DFT results

Crystal & Symmetry & Case & Theory & Remark & Result \\
\hline
Si₃C₂ & Cm, monoclinic & (001) in-plane biaxial strain of +0.8% & HSE06 & - & density of states within about 0.2 eV of the Fermi level 0.106 states/eV per atom; energy relative to the unstrained cell 1.458 meV/atom; mean in-plane stress, positive in tension 2.495 GPa \\
LaTi₂Ge₄ & I4/mmm, tetragonal & - & PET-OMat-S (machine-learned potential) & without LO-TO splitting & highest zone-center phonon frequency 268 cm-1 \\
Ag₂InGaSe₄ & I4̄2m, tetragonal & - & PET-OMat-S (machine-learned potential) & - & elastic constant C44 22.40 GPa; Poisson's ratio (Hill average) 0.348; longitudinal speed of sound in a polycrystal 3.562 km/s; transverse speed of sound in a polycrystal 1.720 km/s; elastic Debye temperature 191.1 K \\
MgTl₂O₂ & R3̄m, rhombohedral & - & OFR2 & doubtful: it includes the strain energy of another functional's geometry & formation energy -1.40 eV/atom \\
PdAu₂Zn & I4̄m2, tetragonal & - & MACE-MPA-0 (machine-learned potential) & - & volume 16.4 Å³/atom \\
KIF₂ & P6₃/mmc, hexagonal & (101̄0) in-plane biaxial strain of -1.5% & HSEsol & - & calculated band gap 2.91 eV \\
Rb5CuO2Te & P4/mmm & - & WC & doubtful & hole mass (harmonic mean over directions) 2.733 m_e \\
K₂InLiTeSe & I2₁2₁2₁, orthorhombic & - & r2SCAN+D4 & doubtful: it includes the strain energy of another functional's geometry & formation energy -0.91 eV/atom \\
Al₃As₂P & P3m1, trigonal & - & r2SCAN0 & - & calculated band gap 2.95 eV \\
Fe₇Pd & R3̄m, rhombohedral & - & PBEsol & - & elastic constant C13 108.4 GPa; elastic constant C33 322.7 GPa; elastic constant C44 75.16 GPa; largest spin moment on one atom 2.746 μB; Poisson's ratio (Hill average) 0.298; longitudinal speed of sound in a polycrystal 5.679 km/s \\
ordered MnS₀.₇₅Te₀.₂₅ & Cm, monoclinic & fixed Cd₄S₃Te cell & vdW-DF-cx & - & largest spin moment on one atom 4.800 μB \\
Y₂AlInO₆ & Cm, monoclinic & - & HSE06 & - & calculated band gap 4.34 eV \\
Ru3ZnSiGe & I4/mmm & - & HSE06 & - & density of states within about 0.4 eV of the Fermi level 0.385 states/eV per atom; highest zone-centre vibration of the computed cell 355.8 cm⁻¹ \\
Sr₂Mg₃O₅ & Immm, orthorhombic & - & SevenNet-0 (machine-learned potential) & - & formation energy -2.59 eV/atom \\
Ti₂MoCu & P4/mmm, tetragonal & - & r²SCAN & doubtful & Drude plasma energy (along c) 4.745 eV \\
MgY₃C & Pm3̄m, cubic & - & PBEsol & - & shear modulus (Hill average) 35.01 GPa; Young's modulus (Hill average) 89.86 GPa; elastic constant C11 103.1 GPa; elastic constant C12 52.09 GPa; elastic constant C44 43.29 GPa; Drude plasma energy (mean over directions) 2.324 eV \\